Computed values

1. Sc$_{3}$PbC in Pm$\bar{3}$m, cubic: r²SCAN density 6.26 g/cm3, decomposition energy (negative if stable) -50 meV/atom, cohesion energy 5.31 eV per atom, N(E$_{F}$) 0.51 per eV per atom
2. Cs2NaAsBr6 in Fm-3m: r2SCAN+rVV10 density 4.22 g/cm3, decomposition energy (negative if stable) 25 meV/atom, cohesion energy 2.87 eV per atom
3. Ce2CoSi2 in C2/m: r²SCAN density 6.52 g/cm3, decomposition energy (negative if stable) 59 meV/atom, cohesion energy 5.03 eV per atom, N(E$_{F}$) 1.18 per eV per atom
4. InSbBr$_{6}$ in C2, monoclinic: r2SCAN+rVV10 density 4.60 g/cm3, decomposition energy (negative if stable) 15 meV/atom, cohesion energy 2.61 eV per atom
5. TiFeCo$_{2}$ in Fm$\bar{3}$m, cubic: r²SCAN density 7.46 g/cm3, decomposition energy (negative if stable) 7 meV/atom, cohesion energy 5.01 eV per atom, N(E$_{F}$) 0.46 per eV per atom
6. NiBSe$_{3}$ in C2/m, monoclinic: r2SCAN+rVV10 density 5.65 g/cm3, decomposition energy (negative if stable) 27 meV/atom, cohesion energy 4.14 eV per atom
7. Mn$_{3}$Al$_{2}$Ge in C2/m, monoclinic, spin-unpolarized: r²SCAN density 6.61 g/cm3, cohesion energy 3.29 eV per atom, N(E$_{F}$) 0.748 per eV per atom
8. MgCdS$_{2}$ in P$\bar{4}$m2, tetragonal: r2SCAN+rVV10 density 3.52 g/cm3, decomposition energy (negative if stable) 31 meV/atom, cohesion energy 3.54 eV per atom
9. HfTi$_{2}$C$_{3}$ in Immm, orthorhombic: r²SCAN density 7.82 g/cm3, decomposition energy (negative if stable) 51 meV/atom, cohesion energy 7.40 eV per atom, N(E$_{F}$) 0.13 per eV per atom
10. Ga2Hf5N3 in R-3m: r²SCAN density 12.22 g/cm3, decomposition energy (negative if stable) 49 meV/atom, cohesion energy 6.53 eV per atom, N(E$_{F}$) 0.30 per eV per atom
11. Sc$_{2}$(SO$_{4}$)$_{3}$ in R$\bar{3}$c, rhombohedral: r²SCAN density 2.49 g/cm3, decomposition energy (negative if stable) -324 meV/atom, cohesion energy 5.25 eV per atom; vs expt.: Sc2(SO4)3 (R-3): density = 2.579 g/cm³
12. ScC in Pnma, orthorhombic: r²SCAN density 3.81 g/cm3, decomposition energy (negative if stable) 8 meV/atom, cohesion energy 6.40 eV per atom, N(E$_{F}$) 0.27 per eV per atom; vs expt.: ScC (hexagonal): density = 3.577 g/cm³ (X-ray)